Q: What does r2SCAN meta-GGA give for Al₂Pd₇Si₂ (Imm2)?
A: The real part of the dielectric function at 633 nm is 0.12 and the imaginary part of the dielectric function at 633 nm is 20.